DFT results

Within optB86b-vdW, Li5AgH4At2 (C222) is found to have a calculated smallest direct gap of 1.789 eV.
Within r²SCAN, CsNa2InCl6 (R3) (remark: doubtful) is found to have a hole mass (harmonic mean over directions) of 4.234 m_e.
KAg2PO3S (Cm) (on the lattice of KNa2PO3S) was studied in HSE, where its calculated band gap equals 2.62 eV.
CdIn4P4S (R3m) was studied in LDA, where its energy of formation equals -0.30 eV/atom.